DFT results

tetragonal hafnium silicide (Hf3Si2) in P4/mbm | DFT-PBEsol | density of states within about 0.4 eV of the Fermi level 0.663 states/eV per atom